hexagonal gallium nitride, Li–H defect pair (Li_Ga–H_i), charge -1, C3v symmetry, local vibrational mode: the 6th highest of 6, in a phonon gap; r2SCAN meta-GGA (remark: its lab check passed, but had no case like this); harmonic wavenumber: 393 cm-1
H2O on a-SiO2 with 2.1 Me3SiO and 2.1 OH per nm², adsorbed without dissociation, 0.69/nm²; CCSD(T)-corrected RPA+rSE//r2SCAN+rVV10 (remark: not checked against measurements; distant slab atoms move, so it may depend on the cell's size; one small patch, and a learned potential made the glass; the surface is metastable, as it has a lower form); adsorption energy (negative if bound): -0.56 eV
the gas-phase dissociative electron attachment e⁻ + AcOH → HOCO⁻ + CH3, parent molecule: acetic acid; CCSD(T)//ωB97X-D3(BJ) (remark: not checked against measurements); thermochemical threshold energy at 0 K: 2.53 eV
CH2N(a) → HCN(a) + H(a) on TiN(100)-N/Ti; harmonic transition-state theory on optB88-vdW//rev-vdW-DF2 (remark: the same calculation in rev-vdW-DF2 missed its lab check on barriers); log10 of the forward rate constant in s⁻¹ (200 °C): 3.8; log10 of the forward rate constant in s⁻¹ (300 °C): 5.3; log10 of the forward rate constant in s⁻¹ (400 °C): 6.4; log10 of the backward rate constant in s⁻¹ (300 °C, per site at unit coverages): 13.1
LaRu3B2 in P6/mmm, No. 191, r2SCAN-optimized geometry; GGA-PBEsol; mean Fermi velocity: 4.33 ×10⁵ m/s
SiI_ads → I_ads + Si_ads step on the Si-terminated NiSi2(111) surface; harmonic transition-state theory on r2SCAN+rVV10//rev-vdW-DF2 (remark: the same calculation in rev-vdW-DF2 missed its lab check on barriers; the saddle is mainly another motion than the bond's breaking); log10 of the forward rate constant in s⁻¹ (200 °C): 7.6; log10 of the forward rate constant in s⁻¹ (300 °C): 8.5; log10 of the forward rate constant in s⁻¹ (400 °C): 9.1; log10 of the backward rate constant in s⁻¹ (300 °C, per site at unit coverages): 4.9
the aqueous cleavage of the Si-H bond of Si(OSiH3)(SiH3)(OH)-H (a cluster model of silicon with oxygen) by water, 3 further explicit waters, in pure water, associative path; ωB97M-V/C-PCM//B3LYP-D4 (remark: this method missed its lab check); Gibbs energy of the reactant complex relative to the separated reactants (25 °C): 19.3 kJ/mol; Gibbs energy of the first transition state relative to the separated reactants (Si-O forms and 2 H transfers, 25 °C): 93.2 kJ/mol; Gibbs energy of the intermediate relative to the separated reactants (adduct, 25 °C): 90.5 kJ/mol; Gibbs energy of the second transition state relative to the separated reactants (Si-H breaks and H transfer, 25 °C): 96.5 kJ/mol; Gibbs energy of the product complex relative to the separated reactants (25 °C): -77.7 kJ/mol
pristine (101) facet of anatase TiO2; PBEsol ΔSCF on r2SCAN+rVV10 geometries; core-level O 1s binding energy (interior line, about 6 Å deep, from the vacuum level, calibrated to one measured line): 535.67 eV
zinc blende gallium antimonide in F-43m, No. 216, substitutional P impurity at the Sb site (PSb), neutral defects at 1e20 cm⁻³; r2SCAN + T-matrix and Boltzmann transport (remark: this method missed its lab check); reduction of the lattice thermal conductivity at 300 K: 28 %; added thermal resistivity at 300 K: 11 m K/kW
antipolar o-Hf0.5Zr0.5O2 (Pbca) containing 6.25% Gd and 3.12% Si on a cation basis plus compensating V_O on 1.56% of the O sublattice, fully relaxed, single Zr15Hf14Gd2SiO63 SQS; HSE06 on r2SCAN+rVV10 geometries (remark: not checked against measurements; 4f levels left out); calculated band gap (counting any defect levels): 5.5 eV
amorphous SiO2 on amorphous InGaZnO4, O atom (bonded to 1 H at 1.01 Å, 1 Ga at 1.90 Å and 1 In at 2.17 Å; bonded to the added H; 6.8 Å into the amorphous InGaZnO4 from the interface) at an O vacancy with added H (charge +3; 6.3 Å into the amorphous InGaZnO4 from the interface) in a stack; HSE06 hybrid DFT (remark: one small model of the interface; includes a wider rearrangement of the stack; atoms move off their sites; the passivant doesn't stay bonded at the defect); intrinsic-atomic-orbital (IAO) charge of O (ground state): -0.78 e
reaction Sc(cyclo[CCHCHCHCH])* → Sc* + cyclo[CCHCHCHCH]* on Al/Sc-terminated Al3Sc(111) precovered with 13.8 Al per nm², A = 1.16 nm²; harmonic transition-state theory on rev-vdW-DF2 (remark: this method missed its lab check on clean surfaces' barriers; the surface itself rearranges; DFT didn't follow the whole path); log10 of the forward rate constant in s⁻¹ (200 °C): -12.3; log10 of the forward rate constant in s⁻¹ (300 °C): -7.9; log10 of the forward rate constant in s⁻¹ (400 °C): -4.7
an isolated pair of neutral Ge and Rb atoms, lowest electronic state found, head-on collision, by centre-of-mass energy; scalar-relativistic ωB97M-V (remark: not checked against measurements); distance of closest approach (at 1000 eV): 0.612 Å; distance of closest approach (at 3000 eV): 0.4266 Å
amorphous In-Ga-Zn-O (In:Ga:Zn = 2:3:1), Ga atom (neighbours O at 1.82, 1.84, 1.88 and 1.88 Å; nearest metal Zn at 3.01 Å; 2.92 Å from the defect) at interstitial H (charge 0; as H on metal; nearest metals Zn at 1.8 Å, Ga at 2.6 Å, Ga at 2.7 Å, Ga at 2.9 Å and Zn at 3.1 Å); r2SCAN meta-GGA (remark: a learned potential made the glass; this method's Ga and In couplings were 30 to 70% too small in two measured radicals; the isotropic part lacks core polarization; this form is never the stable one in HSE06); isotropic ⁶⁹Ga hyperfine coupling: -23.9 MHz; principal ⁶⁹Ga hyperfine value (smallest in size): -23.3 MHz; principal ⁶⁹Ga hyperfine value (middle in size): -23.7 MHz; principal ⁶⁹Ga hyperfine value (largest in size): -24.7 MHz
an isolated pair of neutral Se and Ag atoms, lowest electronic state found, classical scattering by the repulsive part of the potential, Ag striking Se at rest, by laboratory energy; scalar-relativistic r2SCAN (remark: not checked against measurements); nuclear stopping cross section (at 237 eV): 520 eV Å²; nuclear stopping cross section (at 710 eV): 1020 eV Å²; nuclear stopping cross section (at 2366 eV): 1890 eV Å²; nuclear stopping cross section (at 7098 eV): 2970 eV Å²
BuNH2 adsorbed on hydroxylated monoclinic HfO2(-111), with 2.3 terminal OH and 2.3 bridging OH per nm², adsorbed without dissociation, 0.76/nm²; RPBE-D3//r2SCAN+rVV10 (remark: not checked against measurements); adsorption energy (negative if bound): -1.55 eV